Computed values

[transition-state theory on optB88-vdW//r2SCAN+rVV10 (no better than guessing on published processes)] bare Ru(0001) versus 4H-SiC(0001), with one H on each top Si atom, initial uptake of bis(ethylcyclopentadienyl)ruthenium after the inhibitor aniline (100 Pa; a full layer wherever it stays), precursor at 10 Pa (remark: r2SCAN+rVV10 missed its lab check on sticking probabilities; first steps on ideal surfaces, not a film's selectivity; this approach missed its lab check on selectivity; uptake on H-terminated SiC is rough; uptake on Ru(0001) may be too high): log10 of the uptake rate on Ru(0001) over that on H-terminated SiC (150 °C) = 33.5, log10 of the uptake rate on Ru(0001) over that on H-terminated SiC (250 °C) = 27.9, log10 of the uptake rate on Ru(0001) over that on H-terminated SiC (350 °C) = 24.1